At the rev-vdW-DF2 level, the reaction Al(iPr-amd)(C2H5)* → Al(iPr-amd)* + C2H5* on Al-terminated θ-CuAl2(001) (iPr-amd: N,N'-diisopropylacetamidinate) (remark: this method missed its lab check; the saddle has no imaginary mode on a rigid slab) shows a forward barrier E$_a$,fwd, referenced to the adsorbed reactant of 0.79 eV.

At the r2SCAN+rVV10 level, the reaction Si-C + CH3OH → Si-OCH3 + H-C of one molecule with one Si-C bond in hydrogenated amorphous silicon carbonitride (SiCN:H) with 39% H (modelled as Si36N22C28H54) (at one 1.87 Å bond picked as typical, with the attacked Si bonded to 1 N and 3 C, and the leaving C to 2 H and 2 Si at angles of 105°, 113° and 117° to the bond) (remark: barely checked against measurements; the glass is a bond-switching model; probably about 0.2 eV too low, to judge by coupled cluster on molecules) shows a transition state energy E$_{TS}$ (referenced to the free gas and pristine glass) of 2.35 eV and a barrier height from the molecule's lowest-energy configuration adjacent to the bond of 2.88 eV.

At the rev-vdW-DF2//r2SCAN+rVV10 level, the reaction O-H* + CoCp2 → O-Co(C5H5)* + CpH (CoCp2 = bis(cyclopentadienyl)cobalt) at a full inhibitor layer of bis(dimethylamino)dimethylsilane (bound by SiMe2(NMe2)2 + H* → SiC4H12N* + C2H7N; 2.1 per nm²), less one molecule per cell, on a-SiO$_2$ with an OH site density of 4.1 sites/nm² (cell footprint 1.45 nm²) (remark: not checked against measurements; one patch of a glass that a learned potential made; the reference layer relaxed to a lower form; the slab has a lower form) shows a reaction energy to the adsorbed products, relative to the separated reactants of -0.21 eV and a reaction energy including product desorption, relative to the separated reactants of 0.78 eV.

At the r2SCAN+rVV10 level, the reaction Si-Si + NH3 → Si-NH2 + H-Si of one molecule with one Si-Si bond in non-crystalline SiOₓ of composition x = 1.5 (Si$_{44}$O$_{66}$ cell) (average of 3 typical bonds) (remark: barely checked against measurements; the glass is a bond-switching model; probably about 0.2 eV too low, to judge by coupled cluster on molecules; many such bonds gave no path) shows a transition state energy E$_{TS}$ (referenced to the free gas and pristine glass) of 2.53 eV.

At the r2SCAN on HSE06 geometries level, nitrogen on the oxygen site (NO) in HZO (HfZrO$_4$) (space group Pc) (polar orthorhombic phase, Hf and Zr in alternate (001) planes, charge 0, spin 1/2, on the O site with 2 Hf and 1 Zr at a mean 2.11 Å, about C1 symmetry, nucleus: Hf with 6 O at 2.04 to 2.24 Å and 1 N at 2.18 Å, 2.18 Å from the atom with the most spin) (remark: this charge is never the stable one) shows a net spin within the atom's Voronoi cell of -0.007 electrons.

At the LAK on r2SCAN geometries level, a Ga atom (neighbours O at 1.85, 1.86, 2.02 and 2.09 Å; H at 1.72 Å; nearest metal Zn at 2.91 Å; 1.72 Å from the defect) at interstitial H (charge -1; as H on metal; nearest metals Ga at 1.7 Å, Zn at 1.7 Å, Zn at 3.4 Å, In at 3.6 Å and Zn at 3.6 Å) in amorphous InGaZnO4 of low density (4.75 g/cm³) (remark: such values missed their lab check; a learned potential made the glass; usually not the lowest form at this charge) shows a ⁷¹Ga quadrupole coupling constant (C_Q) of -29.4 MHz and an electric field gradient asymmetry parameter of 0.25.

According to HSE06-D3(BJ)//r2SCAN+rVV10, the etch step (*Si)SiH3 + *Ge-H → *Si + *Ge + SiH4(g) (SiH4 leaving, with a neighbour's H; once the site has reacted with 2 H2) on (100) surface of Si$_{0.5}$Ge$_{0.5}$ in the 2×1 reconstruction with one H at each end of every dimer (initial-state bond distances at the Si site: 1.48, 1.48 and 1.49 Å to H, 2.35 Å to another Si, with the 2.35 Å bond breaking, surface cell of 1.22 nm²) (remark: r2SCAN+rVV10 missed its lab check on barriers; one random arrangement of the alloy) has an activation energy E$_a$ of 1.74 eV.

At the r2SCAN+rVV10 level, a surface W atom (bonded to 10 W, and to Ga and C of the adsorbate; 0.1 Å above the adsorbate-free surface's top heavy atom) beside reacted GaEt3 (split into C4H10Ga (on W) and C2H5 (on W)) on bare W(110) (coverage 0.88 per nm²) (remark: other products may be lower) shows a shortest W-W bond distance of 2.71 Å, a maximum W–W bond length of 3.28 Å, a d(W–Ga_ads) of 2.61 Å and a d(W–C_ads) of 2.64 Å.